First-principles data

## AlZrSe in P4/nmm, No. 129
SevenNet-0 (machine-learned potential) results
elastic constant C44: 35.70 GPa
Poisson's ratio (Hill average): 0.341

## Al3MoZr4 in I4/mmm, No. 139
PET-OMat-S (machine-learned potential) results
elastic constant C44: 85.30 GPa
Poisson's ratio (Hill average): 0.369
longitudinal speed of sound in a polycrystal: 5.123 km/s
transverse speed of sound in a polycrystal: 2.333 km/s
elastic Debye temperature: 292.3 K

## Pb2RuSrO6 in R-3, No. 148
SevenNet-l3i5 (machine-learned potential) results
elastic constant C44: 33.38 GPa
Poisson's ratio (Hill average): 0.335
longitudinal speed of sound in a polycrystal: 4.054 km/s
transverse speed of sound in a polycrystal: 2.018 km/s
elastic Debye temperature: 270.2 K

## SrAl2SiSn in P3m1, No. 156
PET-OMAD-S (machine-learned potential) results
elastic constant C44: 9.31 GPa
Poisson's ratio (Hill average): 0.357
longitudinal speed of sound in a polycrystal: 4.165 km/s
transverse speed of sound in a polycrystal: 1.964 km/s
elastic Debye temperature: 226.2 K

## AlGaAsSb in P3m1, No. 156
PET-OMAD-S (machine-learned potential) results
elastic constant C44: 25.36 GPa
Poisson's ratio (Hill average): 0.272
Vickers hardness (empirical estimate): 4.509 GPa
longitudinal speed of sound in a polycrystal: 4.476 km/s
transverse speed of sound in a polycrystal: 2.506 km/s
elastic Debye temperature: 281.7 K

## FeSr2O2Cl2 in I4/mmm, No. 139
SevenNet-l3i5 (machine-learned potential) results
elastic constant C44: 18.84 GPa
Poisson's ratio (Hill average): 0.282
longitudinal speed of sound in a polycrystal: 4.528 km/s
transverse speed of sound in a polycrystal: 2.494 km/s
elastic Debye temperature: 310.5 K

## Au3Sn2Pb in R32
PET-OMat-S (machine-learned potential) results
elastic constant C44: 15.71 GPa
Poisson's ratio (Hill average): 0.414
longitudinal speed of sound in a polycrystal: 2.682 km/s
transverse speed of sound in a polycrystal: 1.025 km/s
elastic Debye temperature: 118.7 K

## Nb2WSi2 in P4/mbm, No. 127
PET-MAD-S 1.6 (machine-learned potential) results
elastic constant C44: 116.2 GPa
Poisson's ratio (Hill average): 0.267
longitudinal speed of sound in a polycrystal: 6.034 km/s
transverse speed of sound in a polycrystal: 3.404 km/s
elastic Debye temperature: 454.9 K

## K2LiIrBr6 in P-3m1
PET-OMat-S (machine-learned potential) results
elastic constant C44: 10.99 GPa
Poisson's ratio (Hill average): 0.196
longitudinal speed of sound in a polycrystal: 2.421 km/s
transverse speed of sound in a polycrystal: 1.488 km/s
elastic Debye temperature: 153.9 K

## Ga5HfTi2 in I4mm, No. 107
PET-OMat-S (machine-learned potential) results
remark: doubtful: the cell is unstable against strain in DFT
elastic constant C44: 16.63 GPa
Poisson's ratio (Hill average): 0.446

## lithium thioindate in P-4m2, No. 115
PET-OMat-S (machine-learned potential) results
elastic constant C44: 21.29 GPa
Poisson's ratio (Hill average): 0.305
longitudinal speed of sound in a polycrystal: 4.343 km/s
transverse speed of sound in a polycrystal: 2.300 km/s
elastic Debye temperature: 268.4 K

## Ag3K3Sb2 in R-3m, No. 166
PET-OMat-S+D3(BJ) (machine-learned potential) results
elastic constant C44: 9.01 GPa
Poisson's ratio (Hill average): 0.316
longitudinal speed of sound in a polycrystal: 2.757 km/s
transverse speed of sound in a polycrystal: 1.431 km/s
elastic Debye temperature: 154.1 K

## Al2InSc2N5 in R3m, No. 160
PET-OMAD-S (machine-learned potential) results
elastic constant C44: 117.5 GPa
Poisson's ratio (Hill average): 0.239
longitudinal speed of sound in a polycrystal: 8.673 km/s
transverse speed of sound in a polycrystal: 5.082 km/s
elastic Debye temperature: 771.3 K

## Zn4SeTe3 in R3m, No. 160
PET-OMAD-S (machine-learned potential) results
elastic constant C44: 20.57 GPa
Poisson's ratio (Hill average): 0.298
longitudinal speed of sound in a polycrystal: 3.831 km/s
transverse speed of sound in a polycrystal: 2.055 km/s
elastic Debye temperature: 228.9 K

## Hg7Se5Te2 in R3m, No. 160
PET-OMat-S+D3(BJ) (machine-learned potential) results
elastic constant C44: 10.88 GPa
Poisson's ratio (Hill average): 0.369
longitudinal speed of sound in a polycrystal: 2.786 km/s
transverse speed of sound in a polycrystal: 1.269 km/s
elastic Debye temperature: 135.4 K

## Al5ZrTi2 in I4/mmm, No. 139
PET-OMAD-S (machine-learned potential) results
elastic constant C44: 96.36 GPa
Poisson's ratio (Hill average): 0.212
longitudinal speed of sound in a polycrystal: 7.035 km/s
transverse speed of sound in a polycrystal: 4.252 km/s
elastic Debye temperature: 551.1 K

## AuSr2P in Fm-3m, No. 225
GGA-PBEsol results
elastic constant C44: 24.06 GPa
Poisson's ratio (Hill average): 0.251
longitudinal speed of sound in a polycrystal: 3.730 km/s
transverse speed of sound in a polycrystal: 2.152 km/s
elastic Debye temperature: 241.9 K

## Rh3P3I5F in P31m
PET-MAD-S 1.6+D3(BJ) (machine-learned potential) results
elastic constant C44: 6.69 GPa
Poisson's ratio (Hill average): 0.319

## HfZr2Rh in P4/mmm
SevenNet-0 (machine-learned potential) results
elastic constant C44: 11.50 GPa
Poisson's ratio (Hill average): 0.441
longitudinal speed of sound in a polycrystal: 3.820 km/s
transverse speed of sound in a polycrystal: 1.244 km/s
elastic Debye temperature: 154.2 K

## KCs3S2 in P-4m2, No. 115
PET-OMAD-S (machine-learned potential) results
elastic constant C44: 1.97 GPa
Poisson's ratio (Hill average): 0.409
longitudinal speed of sound in a polycrystal: 2.581 km/s
transverse speed of sound in a polycrystal: 1.010 km/s
elastic Debye temperature: 99.18 K

## Ga2Pt2YSr in P-3m1, No. 164
MACE-MPA-0 (machine-learned potential) results
elastic constant C44: 27.02 GPa
Poisson's ratio (Hill average): 0.325
longitudinal speed of sound in a polycrystal: 3.479 km/s
transverse speed of sound in a polycrystal: 1.771 km/s
elastic Debye temperature: 209.1 K

## CaRh3SiGe in P-6m2
PET-MAD-S 1.6 (machine-learned potential) results
elastic constant C44: 88.65 GPa
Poisson's ratio (Hill average): 0.250
longitudinal speed of sound in a polycrystal: 5.982 km/s
transverse speed of sound in a polycrystal: 3.453 km/s
elastic Debye temperature: 447.3 K

## Mg2NaKAs2 in P4mm, No. 99
MACE-MPA-0 (machine-learned potential) results
elastic constant C44: 10.20 GPa
Poisson's ratio (Hill average): 0.266
longitudinal speed of sound in a polycrystal: 4.283 km/s
transverse speed of sound in a polycrystal: 2.417 km/s
elastic Debye temperature: 271.9 K

## MoWTa4 in P4/mmm, No. 123
PET-MAD-S 1.6 (machine-learned potential) results
elastic constant C44: 72.81 GPa
Poisson's ratio (Hill average): 0.320
longitudinal speed of sound in a polycrystal: 3.979 km/s
transverse speed of sound in a polycrystal: 2.047 km/s
elastic Debye temperature: 264.0 K

## Ta3Ti3C4N2 in P4mm, No. 99
PET-OMAD-S (machine-learned potential) results
elastic constant C44: 121.5 GPa
Poisson's ratio (Hill average): 0.259
longitudinal speed of sound in a polycrystal: 6.958 km/s
transverse speed of sound in a polycrystal: 3.967 km/s
elastic Debye temperature: 603.6 K

## Ti4InC2P in P-6m2
PET-OMat-S (machine-learned potential) results
elastic constant C44: 99.68 GPa
Poisson's ratio (Hill average): 0.224
longitudinal speed of sound in a polycrystal: 7.022 km/s
transverse speed of sound in a polycrystal: 4.189 km/s
elastic Debye temperature: 573.9 K

## Mn2InAl in P4/mmm
PET-OMat-S (machine-learned potential) results
elastic constant C44: 76.49 GPa
Poisson's ratio (Hill average): 0.216
longitudinal speed of sound in a polycrystal: 5.103 km/s
transverse speed of sound in a polycrystal: 3.070 km/s
elastic Debye temperature: 408.9 K

## Ga5AlP2As4 in R3
SevenNet-0 (machine-learned potential) results
elastic constant C44: 27.42 GPa
Poisson's ratio (Hill average): 0.303
Vickers hardness (empirical estimate): 4.575 GPa
longitudinal speed of sound in a polycrystal: 4.885 km/s
transverse speed of sound in a polycrystal: 2.597 km/s
elastic Debye temperature: 305.1 K

## MnCd2S3 in P63mc, No. 186
PET-OMat-S (machine-learned potential) results
remark: not the ground state
elastic constant C44: 13.89 GPa
Poisson's ratio (Hill average): 0.366
longitudinal speed of sound in a polycrystal: 4.252 km/s
transverse speed of sound in a polycrystal: 1.953 km/s
elastic Debye temperature: 224.7 K

## GaZnNiSr in R3m, No. 160
MACE-MPA-0 (machine-learned potential) results
elastic constant C44: 9.84 GPa
Poisson's ratio (Hill average): 0.314
longitudinal speed of sound in a polycrystal: 3.710 km/s
transverse speed of sound in a polycrystal: 1.931 km/s
elastic Debye temperature: 229.1 K

## SnAg2CuTe4 in I-42m, No. 121
SevenNet-l3i5 (machine-learned potential) results
elastic constant C44: 17.08 GPa
Poisson's ratio (Hill average): 0.366
longitudinal speed of sound in a polycrystal: 3.015 km/s
transverse speed of sound in a polycrystal: 1.388 km/s
elastic Debye temperature: 146.6 K

## CdMgSi2P4 in I-4, No. 82
PET-MAD-S 1.6 (machine-learned potential) results
elastic constant C44: 53.30 GPa
Poisson's ratio (Hill average): 0.284
longitudinal speed of sound in a polycrystal: 6.373 km/s
transverse speed of sound in a polycrystal: 3.503 km/s
elastic Debye temperature: 420.7 K